Formula & Symmetry & Case & Theory & Computed bandgap energy [eV] & experiment \\
\hline
tetragonal InGa$_{2}$N$_{3}$ & I$\bar{4}$m2, #119 & +2% (001) biaxial strain & GW (G₀W₀@PBE) & 1.35 & - \\
orthorhombic AuBiBr$_{4}$ & Cmmm, #65 & - & hybrid DFT (HSE06) & 1.37 & - \\
triclinic AgBiV$_{4}$O$_{12}$ & P$\bar{1}$, #2 & uniaxial strain ε = +3% along [010] & DFT (PBE) & 1.45 & - \\
trigonal ordered Mg$_{0.5}$Zn$_{0.5}$O & P3m1, #156 & - & DFT (PBE) & 1.75 & Mg0.5Zn0.5O (alloy): band gap = 4.5 eV (film) \\
WTa3Se2Te6 & P3m1 & - & LAK & 0.00 & - \\
WMoTe4 & P-3m1 & - & DFT-LDA & 0.67 & - \\
trigonal HfSnS$_{2}$Se$_{2}$ & P3m1, #156 & at 4 GPa & GW (G₀W₀@PBE) & 1.04 & - \\
ordered ZnS$_{0.25}$Se$_{0.25}$Te$_{0.5}$ & #111 & - & PBEsol+D3 & 0.99 & - \\